Calculated properties

Compound, Case, Functional, "Si 2p3/2 BE (vs. E_vac of the adsorbate-free surface, one-point calibration to experiment) [eV]", Si 2p3/2 core-level shift with respect to the substrate line [eV]
bare (100)-oriented silicon surface with asymmetric dimers in a primitive (2×2) pattern, "surface Si atom (bonded to 3 Si, and to O of the adsorbate; 0.5 Å below the adsorbate-free surface's top heavy atom) beside intact adsorbed MeOH, at a coverage of 0.85/nm²", HSE06 ΔSCF on r2SCAN+rVV10 geometries, 105.30, 1.01